According to r²SCAN+rVV10, a surface Hf atom (bonded to 6 O, and to O of the adsorbate; 1.6 Å below the adsorbate-free surface's top heavy atom) beside the adsorbed product of the step O-H* + O-Ga(OH)2* → (O)2Ga(OH)* + H2O (earlier: GaMe3 binds at O-H and loses Me as CH4, then H2O replaces the grafted group's Me with OH, releasing CH4 (twice)) on hydroxylated (-111) surface of monoclinic HfO2 with 2.3 terminal and 2.3 bridging OH groups per nm² (surface concentration Γ = 0.76 nm⁻²) (remark: the product may have lower forms) has a Hf-O bond length (min) of 2.02 Å, a d_max(Hf–O) of 2.29 Å and an interatomic distance of the Hf-O bond (substrate to adsorbate) of 2.33 Å.